Simulation summary

r2SCAN run on N₆Ti₂VW₃ (space group Imm2, orthorhombic) finished: energy of mixing from VWN2 and TiWN2 in the Imm2 structure = -6.017 meV/atom